DFT results

Compound & Symmetry & Case & Method & Remark & Result \\
\hline
sublimation Al2(C7H13N2)2(Me)4(s) → Al2(C7H13N2)2(Me)4(g) (C7H13N2 has SMILES CC(C)[N-]C1=NCCC1) & - & molecular crystal, space group P21/c, 2 formula units per primitive cell & rev-vdW-DF2 & this method missed its lab check on differences between like compounds & change in zero-point energy on sublimation -4.8 kJ/mol \\
the gas-phase dissociative electron attachment e⁻ + HNsBu2 → CH3CHNHCH(CH3)CH2CH3⁻ + C2H5 & - & parent molecule: di-sec-butylamine & PBE0-D3(BJ)//ωB97X-D3(BJ) & not checked against measurements & thermochemical threshold energy at 0 K 3.63 eV \\
initially bare Pt(111), after adsorbing 11.2 Cl per nm² & - & 0.80 nm² cell & r2SCAN+rVV10 & a rebuilt layer, which a real surface needn't reach; r2SCAN+rVV10's magnetism here may be an artefact & mean Bader charge before the modification (lifted surface Pt bonded to 4 Cl of the added atoms) -0.06 e; mean Bader charge after the modification (lifted surface Pt bonded to 4 Cl of the added atoms) 0.74 e \\
alpha-quartz SiO2 & P3221 & B on Si's site next to C on Si's site, charge 0, spin 1/2, about C1 symmetry, nucleus: O with 1 Si at 1.66 Å, with the most spin & DD-PBE0 on HSE06 geometries & - & isotropic ¹⁷O hyperfine coupling a -47.3 MHz; axial ¹⁷O hyperfine coupling b (A∥ = a + 2b) -137 MHz; quadrupole coupling eQVzz/h of ¹⁷O -16.2 MHz; net spin on the atom (in its Voronoi cell) 0.955 electrons \\
hydroxylated ($\bar{1}$11) surface of monoclinic ZrO$_2$, with 4.5 bridging OH groups per nm² & - & reaction O-H* + HfCpCl3 → O-Hf(C5H5)Cl2* + HCl (HfCpCl3 = trichloro(cyclopentadienyl)hafnium), 1.33 nm² cell & r2SCAN+rVV10 & not checked against measurements & reaction energy (from the separated reactants to the separated products) -1.62 eV \\
Si & Fd-3m & recoiling Si atom, bonded to 4 Si, 144-atom cell at 0 K, kicked about 3° off [110], 37° from pointing at a bonded neighbour, on a line that passes 0.2 Å from the Si atom 3.8 Å ahead, one trajectory after a recoil of 14.3 eV & r²SCAN & not checked against measurements & potential energy over the perfect crystal's (at the trajectory's highest frame) 12.55 eV \\
zinc-blende aluminium phosphide & F$\bar{4}$3m & Ta substituting for Al (Ta$_{\mathrm{Al}}$), neutral, 2 unpaired electrons & r²SCAN & - & displacement of Ta from the lattice site 0.00 Å \\
gas-phase electron-impact dissociative ionization TaCl$_5$(PH$_3$) + e⁻ → PH$_3$⁺ + TaCl$_5$ + 2e⁻ & - & - & ωB97M-V//ωB97X-D3(BJ) & not checked against measurements & thermochemical threshold energy at 0 K 10.45 eV \\
Rh(CH$_2$CHCHCH$_2$)_ads on rhodium (111) & - & - & RPBE//rev-vdW-DF2 & the same calculation in rev-vdW-DF2 missed its lab check & formation energy (against Rh(s), CH4(g) and H2(g)) 5.16 eV \\
In$_3$Ni$_2$ & P$\bar{3}$m1 & - & RPBE & not checked against measurements & product ρλ of resistivity and mean free path (constant mean free path, along a) 13.4 ×10⁻¹⁶ Ω m²; product ρλ of resistivity and mean free path (constant mean free path, along c) 20.4 ×10⁻¹⁶ Ω m²; product ρλ of resistivity and mean free path (constant mean free path, averaged over directions) 15.1 ×10⁻¹⁶ Ω m² \\
dimolybdenum nitride (Mo$_2$N) & I4$_1$/amd & - & PBEsol on rescaled r2SCAN geometries & not checked against measurements & bulk ballistic conductance per area at 300 K (along [1-1-1]) 0.923 ×10¹⁵ S/m² \\
titanium atom replacing tungsten in a free-standing 2H-WSe$_2$ monolayer & - & - & rev-vdW-DF2 & - & most stable charge with Fermi level in mid gap -1 e \\